Compound & Space group & Case & Method & Remark & Result \\
\hline
Ta₂WB₂ & P4/mbm, tetragonal & - & PBEsol & without LO-TO splitting & maximum zone-center phonon frequency (no LO-TO splitting) 610 cm^-1 \\
Ca₃SiO₅ & P4̄3m, cubic & - & PBEsol & doubtful & harmonic average of the effective mass of holes over crystal directions 2.268 mₑ \\
PdAl₂ & P6̄2m, hexagonal & - & HSE06 & doubtful: it includes the strain energy of another functional's geometry & formation energy from the elements -0.7 eV/atom \\
RbLi₂F₃ & I4/mmm, tetragonal & - & DD-RSH-CAM & - & calculated Eg^dir 13.74 eV \\
NiAlSb & F4̄3m, cubic & - & LDA & - & formation energy from the elements -0.4 eV/atom \\
In₂S & R3̄m, rhombohedral & - & HSE06 & - & N(E) within ~0.2 eV of EF 0.289 states/eV per atom \\
In₃P₂As & P3̄m1, trigonal & -1% axial strain in the [0001] direction & GFN1-xTB (tight binding) & - & cell volume per atom 20 A^3/atom \\
LaSc₅O₉ & Cm, monoclinic & -2.4% axial strain in the [010] direction & CAM-B3LYP+SOC & - & calculated bandgap energy 7.8 eV \\
La₃Cd₂ & I4/mmm, tetragonal & - & HSE06 & - & cell volume per atom 32 A^3/atom \\
Sc2CuAgSn2S6 & Cm & - & PBEsol & - & lowest ω_opt(Γ) (< 0 if imaginary) 28.75 cm^-1 \\
CaMgPO4F & C2/c & - & PBEsol0 & - & calculated Eg^dir 8.470 eV \\
Cu₂CdZrS₂Se₂ & Fmm2, orthorhombic & - & LDA & doubtful: it includes the strain energy of another functional's geometry & formation energy from the elements -0.7 eV/atom \\
NaAl₂S₃I & Cm, monoclinic & - & r²SCAN & - & static dielectric constant ε0 7 \\
KSrRhF6 & P312 & +1% biaxial strain in the (11-20) plane & SevenNet-l3i5 (machine-learned potential) & - & energy relative to the unstrained structure 0.604 meV per atom; direction-averaged in-plane stress σip (positive for tension) 0.563 GPa \\
HgV₂O₆ & Amm2, orthorhombic & - & SOGGA & - & formation energy from the elements -1.8 eV/atom \\
TlBiCl₆ & P312, trigonal & - & SevenNet-0+D3(BJ) (machine-learned potential) & - & second-order elastic constant C44 2.80 GPa; Poisson's ratio (Voigt–Reuss–Hill average) 0.316 \\